DFT results

According to rev-vdW-DF2, the reaction CH3NHCH2* → CH3NHCH* + H* on Mo(110) has a breaking C-H bond distance at the TS of 1.62 Å, an absolute value of the transition-state imaginary frequency, frozen slab of 939 cm^-1, a total net Bader charge of the adsorbed species in the TS geometry of -0.67 e and a zero-point vibrational energy correction to the forward reaction barrier of -0.16 eV.

According to DFT (r2SCAN), Mg-doped wurtzite ZnO with Mg on 75% of cation sites (zero pressure, single Mg₃₆Zn₁₂O₄₈ SQS realization, uniform (no nucleation or domain walls) switching through the layered hexagonal structure) has a c-axis spontaneous polarization, half the polarization change on switching of 77.3 μC/cm2.

At the PBE0-D3(BJ)//ωB97X-D3(BJ) level, the gas-phase dissociative electron attachment e⁻ + Cu(acac)(PH3) → Cu(acac)⁻ + PH3 (acac: acetylacetonato) (remark: not checked against measurements) shows a thermodynamic threshold (T = 0 K) of 1.02 eV.

According to RPBE//r²SCAN+rVV10, amorphous HfO2 with 6.7 OH per nm², after adsorbing 3.3 HF per nm² (1.20 nm² cell) (remark: a rebuilt layer, which a real surface needn't reach; one patch of a glass that a learned potential made) has a shift of the vacuum level from the unmodified surface, relative to the potential deep in the slab of 0.46 eV.

According to r²SCAN+rVV10, NH3 adsorbed on a full inhibitor layer of acetylacetone (enol) (bound by Hacac → C5H7O2* + ½ H2; 2.7 per nm²) on bare Cu(111) slab (A = 1.48 nm² per cell) (remark: includes a rearrangement of the surface) has a shortest N–Cu distance between the molecule and the surface (N in the molecule, Cu in the surface) of 2.05 Å, a shortest H–O distance between the molecule and the surface (H in the molecule, O in the surface) of 2.23 Å and an adsorbate net charge from Bader analysis of 0.14 e.

At the rev-vdW-DF2 level, the CCHCH₂O/Co(0001) adsorption system (remark: this method missed its lab check) shows a ΔE_f (vs. CH₄(g), H₂O(g), H₂(g)) of 3.22 eV.

At the r²SCAN ΔSCF on r²SCAN+rVV10 geometries level, a C atom (bonded to H and 2 C, and to 2 Ru of the surface) of intact adsorbed 3-hexyne on H-covered Ru(0001) (θ = 1 ML, fcc sites) (surface coverage 0.99 nm⁻²) (remark: its lab check passed, but had no case like this; at best metastable, as a reacted form is lower; a bond of the surface opens) shows a C 1s core-level binding energy relative to E_F (calibrated against one experimental peak) of 284.14 eV.

At the DFT (r2SCAN) level, SiO₂ (P3₁21) (α-quartz type, relaxed shear deformation along [-12-1-3] on (01-11)) (remark: the indices depend on the axes' setting, which may be turned 180° about c from the usual one; on a coarse k-mesh that may miss the band edges) shows an energy gap E_g at the strain of maximum r2SCAN stress of 4.91 eV.